Calculated properties

Q: What does GGA-PBE give for ZnCr2O4 in Fd-3m (+2.4% biaxial strain in the (001) plane) (remark: not the ground state)?
A: The largest spin moment on one atom is 2.620 μB.

Q: What does r²SCAN give for Cr5Fe2Na5O12 in #5?
A: The largest spin moment on one atom is 3.610 μB.

Q: What does r²SCAN give for elpasolite K2LiFeF6 in Fm-3m?
A: The largest spin moment on one atom is 4.280 μB.

Q: What does r²SCAN give for TlMn2AgO4 in #194?
A: The largest spin moment on one atom is 3.790 μB.

Task: estimate the DFT-LDA result for TiNbHf2O8 in #25.
Answer: largest spin moment on one atom 0.340 μB

Task: estimate the GGA-PBE result for NbTi3O8 in C2/m.
Answer: largest spin moment on one atom 0.098 μB

Q: What does PBE+U give for Ni4SrO7 in #15?
A: The largest spin moment on one atom is 2.020 μB.

Task: estimate the HSE result for Bi2RuFeO6 in P4/mmm.
Answer: largest spin moment on one atom 3.927 μB

Q: What does r²SCAN give for PdFe3F8 in P1?
A: The largest spin moment on one atom is 3.810 μB.

Task: estimate the RPBE result for MnHfSr2O6 in #123 (biaxial ε_∥ = -2.4%, (001) plane) (remark: not the ground state).
Answer: largest spin moment on one atom 2.683 μB

Q: What does GGA-PBEsol give for Mn2Y2O7 in #227 (biaxial ε_∥ = +1.5%, (001) plane)?
A: The largest spin moment on one atom is 2.791 μB, the energy relative to the unstrained cell is 5.414 meV/atom and the mean in-plane stress, positive in tension is 5.535 GPa.

Q: What does GGA-PBEsol give for Ba2LaCu3O6 in P4/mmm (on the lattice of Ba2LaAg3O6)?
A: The largest spin moment on one atom is 0.194 μB.

Task: estimate the RPBE result for CrNaO2 in #12 (at 4 GPa).
Answer: largest spin moment on one atom 2.703 μB

Q: What does r²SCAN give for MnSiN2 in #33 (biaxial ε_∥ = +3.6%, (001) plane)?
A: The largest spin moment on one atom is 3.851 μB.

Task: estimate the GGA-PBE result for perovskite FeRbF3 (remark: not the ground state).
Answer: largest spin moment on one atom 3.485 μB
Experimentally, it has an ordered moment of 4.6 μB (for Fe).

Q: What does GGA-PBEsol give for In2EuSi2 in #99 (+1.2% strain applied along the [001] axis)?
A: The largest spin moment on one atom is 6.571 μB, the energy relative to the unstrained cell is 0.484 meV/atom and the uniaxial stress, positive in tension is 0.649 GPa.

Task: estimate the PBE+U result for Co2PbSb3O8 in Ama2.
Answer: largest spin moment on one atom 3.040 μB

Q: What does r2SCAN+rVV10 give for a 2D sheet of NiC2N2S2?
A: The largest spin moment on one atom is 1.383 μB.

Q: What does GGA-PBEsol give for FeNaO2 in #12?
A: The largest spin moment on one atom is 3.637 μB.
When FeNaO2 (β, Pna21) is measured, the ordered moment is 4.2 μB (for Fe, 290 K).

Task: estimate the PBE+U result for V3CsO8 in #11.
Answer: largest spin moment on one atom 0.000 μB

Q: What does PBE+U give for InCr2Sr4O9 in #42?
A: The largest spin moment on one atom is 2.530 μB.

Task: estimate the GGA-PBE result for CoMgO2 in #26 (remark: not the ground state).
Answer: largest spin moment on one atom 2.630 μB

Task: estimate the optB88-vdW result for WVSeTe3 in P3m1 (+1.2% biaxial strain in the (0001) plane).
Answer: largest spin moment on one atom 1.012 μB

Q: What does PBE+U give for Li2MnGaF7 in Imma?
A: The largest spin moment on one atom is 4.670 μB.